First-principles data

We ran r2SCAN+rVV10 on the reaction HfI4 → HfI3* + I* on OH-terminated amorphous TiO2 (4.1 OH nm⁻²) (in-plane cell area 1.46 nm²) (remark: this method missed its lab check on barriers; one patch of a glass that a learned potential made) and found that its activation barrier relative to the adsorbed state is 0.80 eV and its TS energy relative to separated reactants is -1.46 eV.